DFT results

r2SCAN+rVV10 shifted to the HSE06 gap gives SbAsS3 in Pnma a refractive index at long wavelengths of 3.40, an electronic permittivity of 11.6, a refractive index at 589 nm of 4.32, a birefringence at long wavelengths of 0.616, a birefringence at 589 nm of 1.168 and an onset of direct absorption at 1 per μm of 2.05 eV.